First-principles data

## amorphous In-Ga-Zn oxide (In:Ga:Zn = 2:1:3), Zn atom (bonded to 4 O; 2.81 Å from the defect) at an O vacancy (charge +2; the missing O was bonded to 3 In and 1 Zn; nearest metals In at 2.1 Å, In at 2.4 Å, In at 2.7 Å, Zn at 2.8 Å and Zn at 3.4 Å)
r2SCAN results
remark: such values missed their lab check; a learned potential made the glass; includes a lasting rearrangement of the glass
C_Q(⁶⁷Zn): 19.5 MHz
asymmetry parameter of the nuclear quadrupole interaction: 0.73

## 2H-MoSe<sub>2</sub>, substitutional Pd impurity at the Mo site
r2SCAN+rVV10 with HSE06 band edges results
remark: less sure for a partly filled d or f shell
donor level (+1/0) above E<sub>v</sub>: 0.27 eV
donor level (+1/0) below E<sub>c</sub>: 1.13 eV
acceptor level (0/-1) above E<sub>v</sub>: 0.69 eV
acceptor level (0/-1) below E<sub>c</sub>: 0.71 eV

## GeTe (R3m), polar rhombohedral phase, (0001)[-12-10] shear, remaining stresses relaxed
r2SCAN results
Ge-Te bond length (most elongated bond of this type) under a shear strain of 0%: 3.297 Å
Ge-Te bond length (most elongated bond of this type) under a shear strain of 1.4%: 3.328 Å
Ge-Te bond length (most elongated bond of this type) under a shear strain of 3.5%: 3.378 Å
Ge-Te bond length (most elongated bond of this type) under a shear strain of 4.4%: 3.394 Å
Ge-Te bond length (most elongated bond of this type) under a shear strain of 5.2%: 3.415 Å
Ge-Te bond length (most elongated bond of this type) under a shear strain of 5.7%: 3.415 Å

## amorphous indium zinc oxide with an atomic In:Zn ratio of 5:1, metal with a share of the trapped electrons at interstitial H (charge -1; with two electrons trapped on metals)
LAK on r2SCAN geometries results
remark: such values missed their lab check, which had only other elements; a learned potential made the glass; most sites may ionize in a larger cell; some sites aren't minima in HSE06; most sites include a lasting rearrangement of the glass; most sites are probably less stable than at charge +1
¹¹⁵In C_Q magnitude (mean of 44 In sites): 261 MHz
lowest absolute value of C_Q(¹¹⁵In) across 44 sites occupied by indium: 91 MHz
magnitude of the ¹¹⁵In NQCC C_Q, highest of 44 In-occupied sites: 435 MHz
site-to-site variation in the absolute ¹¹⁵In quadrupole coupling constant C_Q (1σ, 44 indium sites): 92 MHz
site-averaged magnitude of C_Q for ¹¹⁵In coordinated to 3 O (13 sites): 348 MHz
site-averaged magnitude of C_Q for ¹¹⁵In coordinated to 4 O (17 sites): 209 MHz

## an N dangling bond (backed by two Al and one Ga) with O in place of the N near the interface of Si3N4 on the polar faces of Al0.25Ga0.75N, 1.0 Å into the Al0.25Ga0.75N from interface 2, the N face, (000-1), of Al0.25Ga0.75N against Si3N4
HISS results
remark: one site in one model; not checked against measurements
passivation reaction energy (negative = exothermic) with O<sub>2</sub> and N<sub>2</sub> molecules as reservoirs, E<sub>F</sub> at mid-gap of Al<sub>0.25</sub>Ga<sub>0.75</sub>N: -4.45 eV

## NiSi<sub>2</sub> (Fm-3m), vacancy-mediated migration of Al, substitutional on the Si site, paired with V_Si
PBEsol on r2SCAN geometries results
remark: the same calculation in r2SCAN missed its lab check; an upper bound
extrinsic diffusion activation energy (fixed vacancy concentration): 1.35 eV

## wurtzite GaN (P63mc), Ca on Ga's site next to Sc on Ga's site, charge 0, spin 1/2, about C1 symmetry, nucleus: N with 4 Ga at 1.92 to 1.96 Å, 2.88 Å from the atom with the most spin
PBEsol on HSE06 geometries results
¹⁴N isotropic hyperfine coupling constant: 2.11 MHz
¹⁴N anisotropic hyperfine constant b (A∥ = a + 2b): 3.29 MHz
¹⁴N quadrupole coupling constant e²qQ/h: 0.25 MHz
Voronoi spin population of the atom: 0.062 electrons

## zinc-blende GaP (F-43m), Mg on Ga's site next to Mg on Ga's site, charge -1, spin 1/2, about C2v symmetry, nucleus: Ga with 4 P at 2.33 to 2.37 Å, 4.47 Å from the atom with the most spin, mean of 4 alike
HSE06 results
remark: probably depends on the cell's size
Voronoi spin population of the atom: -0.002 electrons
integrated s spin density inside the atomic PAW sphere: -0.001 electrons
p-projected spin magnetization within the atom's PAW sphere: -0.002 electrons
d-projected spin magnetization within the atom's PAW sphere: 0.003 electrons

## the reaction Co(CH2CHCH2)(CO)3* + O* → Co(CH2CHCH)(CO)3* + OH* on Co(0001)
optB88-vdW//rev-vdW-DF2 results
remark: this method puts whole depositions too far uphill; a ligand is bound by another atom than usual
surface reaction energy ΔE, each adsorbate in its own cell: 0.01 eV

## (0001)-oriented SiC (4H polytype) with one hydrogen atom bonded to each uppermost silicon atom, band of the antisymmetric C-H stretch of CH3 bonded to N (the highest in wavenumber of 3 such; 3 modes per cell) at the reacting site after the step Si-H* + Hf(NMe2)4 → Si-Hf(NMe2)3* + HNMe2, supercell cross-section 1.0 nm²
rev-vdW-DF2 results
remark: the product may have lower forms
average interatomic distance in the bonds that stretch: 1.099 Å

## breaking of the Si-N bond of the SiN_x model cluster SiF<sub>3</sub>-NHSiH<sub>3</sub> by the H<sub>3</sub>PO<sub>4</sub>/H<sub>3</sub>O⁺ pair in water, 3 extra explicit H2O, [preassociated etchant] = 1 M, associative mechanism
ωB97M-V/C-PCM//B3LYP-D4 results
remark: this method missed its lab check
free energy of the pre-reaction complex with respect to the isolated reactants at 25 °C: 47.5 kJ mol⁻¹
G(first intermediate, adduct) − G(separated reactants) at 25 °C: 44.0 kJ mol⁻¹
Gibbs free energy of the second transition state (H transfer) relative to the separated reactants at 25 °C: 61.0 kJ mol⁻¹
Gibbs free energy of the second intermediate (adduct) relative to the separated reactants at 25 °C: 8.2 kJ mol⁻¹
ΔG(25 °C) for separated reactants → TS3 (H transfer accompanying Si–O formation): 6.1 kJ mol⁻¹
ΔG(INT3, adduct) vs. separated reactants at 25 °C: -21.2 kJ mol⁻¹

## monoclinic ZrO2 (P21/c), Zn on Zr's site, charge -1, spin 1/2, about C1 symmetry, nucleus: Zr with 7 O at 2.08 to 2.20 Å, 2.08 Å from the atom with the most spin
r2SCAN on HSE06 geometries results
remark: this charge is never the stable one; the isotropic part lacks core polarization; in a test radical the isotropic part was over 25% off the all-electron value
b(⁹¹Zr) (axial hf coupling, A∥ = a + 2b): -0.45 MHz